r²SCAN+D3(BJ) predicts that Cs3NaTe4 (010) (space group Immm, #71) (film 9.7 angstroms in thickness) has a surface energy per unit area of 0.40 J m⁻².

r²SCAN+D3(BJ)+SOC predicts that NbRuGe (11-20) (space group P-6m2, #187) (film 10.6 angstroms in thickness) has a surface energy per unit area of 2.82 J m⁻².

DFT (PBEsol) gives Na3H2I (010) (space group Immm, #71) (film 9.4 angstroms in thickness) a surface energy per unit area of 0.23 J m⁻².

DFT (PBEsol) predicts that TaNbMoCr (110) (space group F-43m, #216) (film 6.6 angstroms in thickness) has a surface energy per unit area of 2.98 J m⁻².

DFT (LDA) predicts that Co3CuAl4 (110) (space group P4/mmm, #123) (film 4.0 angstroms in thickness) (remark: doubtful: it includes the strain energy of another functional's geometry) has a surface energy per unit area of 2.37 J m⁻².

WC predicts that CaAg2S2 (11-20) (space group P-3m1, #164) (film 10.3 angstroms in thickness) (remark: doubtful: it includes the strain energy of another functional's geometry) has a surface energy per unit area of 0.66 J m⁻².

TM gives Sc2GaSn3 (001) (space group I4_1/amd, #141) (film 7.5 angstroms in thickness) (remark: doubtful: it includes the strain energy of another functional's geometry) a surface energy per unit area of 1.23 J m⁻².

DFT (PBEsol) gives the (10-10) surface of CoPtCu4 (space group P-3m1) (6.7 Å film) a surface energy per unit area of 1.97 J m⁻².

PET-OMat-S (machine-learned potential) predicts that the (100) surface of SrNiGa3 (space group I4mm) (8.5 Å film) has a surface energy per unit area of 0.79 J m⁻².

DFT (PBEsol) predicts that the (100) surface of TaNi5 (space group C2/m) (3.8 Å film) has a surface energy per unit area of 2.76 J m⁻².

vdW-DF2 gives the (010) surface of PbSnSSe (space group Cm) (12.6 Å film) (remark: doubtful: it includes the strain energy of another functional's geometry) a surface energy per unit area of 0.30 J m⁻².

EAM (force field) predicts that the (110) surface of Ta4W3Mo4 (space group C2/m) (13.3 Å film) has a surface energy per unit area of 2.38 J m⁻².

hybrid DFT (HSE06) gives Ba2Fe2OSe2F2 (100) (space group I4/mmm, #139) (film 6.2 angstroms in thickness) (remark: doubtful: it includes the strain energy of another functional's geometry) a surface energy per unit area of 0.91 J m⁻².

DFT (r2SCAN) predicts that Mg2ZnN2 (100) (space group I4/mmm, #139) (film 7.8 angstroms in thickness) has a surface energy per unit area of 1.83 J m⁻².

SevenNet-l3i5 (machine-learned potential) predicts that SnGeSeTe (11-20) (space group R3m, #160) (film 6.3 angstroms in thickness) has a surface energy per unit area of 0.33 J m⁻².

r²SCAN+rVV10 predicts that BaMg3 (10-11) (space group P6_3/mmc, #194) (film 8.2 angstroms in thickness) (remark: doubtful: the cell, or its vacuum, may be too small for this result) has a surface energy per unit area of 0.49 J m⁻².